Simulation summary

r²SCAN+rVV10 predicts that Sr3Nd8Ni8Sb8Te3 in Imm2 has a bulk modulus of 71 GPa.
DFT (r2SCAN) predicts that Zn2AlAsSe2 in Imm2 has a bulk modulus of 67 GPa.
r²SCAN+U+rVV10 gives MnMoTeO6 in P21212 a bulk modulus of 67 GPa.
DFT (r2SCAN) predicts that Tm3Pd3Ga8 in Immm has a bulk modulus of 106 GPa.